Simulation summary

At the DFT-r2SCAN level, RuCo4In2Ga in I4mm, No. 107 (remark: doubtful: it includes the strain energy of another functional's geometry) shows an E_mix (ref. RuCo4Ga3 and RuCo4In3, both P4/mmm) of 26.40 meV atom⁻¹.